Simulation summary

| Crystal | Case | Method | Remark | Hf 4f7/2 core ionization energy (relative to the vacuum level of the surface with no adsorbate, calibrated using one experimental peak) [eV] |
|---|---|---|---|---|
| a-SiO₂ with OH coverage of 4.1 nm⁻² | Hf atom (in a molecule with no bond to the surface; bonded to 12 C) of intact adsorbed HfCp2Me2, 0.69 nm⁻² coverage | r2SCAN ΔSCF on r2SCAN+rVV10 geometries | its lab check passed, but had no case like this; one small patch, and a learned potential made the glass; the surface is metastable, as it has a lower form; its calibration, in a metal, may not carry over; less sure for a transition metal in a compound | 20.79 |
| hydroxylated monoclinic HfO2(-111), with 2.3 terminal OH and 2.3 bridging OH per nm² | surface Hf atom (bonded to 6 O, and to O of the adsorbate; 1.6 Å below the adsorbate-free surface's top heavy atom) beside intact adsorbed O3, coverage 0.76 per nm² | HSE06 ΔSCF on r2SCAN+rVV10 geometries | its lab check passed, but had no case like this; its calibration, in a metal, may not carry over; less sure for a transition metal in a compound | 21.78 |
| F-terminated Si(111) (one F per top-layer Si atom) | Hf atom (in Cl3Hf; bonded to 3 Cl, and to 2 F of the surface) of reacted HfCl4 (split into Cl3FHf (with F from the slab, on F) and Cl (on Si)), 0.87 nm⁻² coverage | r2SCAN ΔSCF on r2SCAN+rVV10 geometries | its lab check passed, but had no case like this; an idealized termination; its calibration, in a metal, may not carry over; other products may be lower; less sure for a transition metal in a compound | 23.65 |
| β-Si3N4(0001) with 6.0 F and 6.0 NH per nm² | Hf atom (in C4H12HfO4; bonded to 4 O, and to F of the surface) of reacted Hf(OMe)4 (turned into C4H12FHfO4 (with F from the slab, on Si)), 0.67 nm⁻² coverage | r2SCAN ΔSCF on r2SCAN+rVV10 geometries | its lab check passed, but had no case like this; its calibration, in a metal, may not carry over; other products may be lower; less sure for a transition metal in a compound | 21.41 |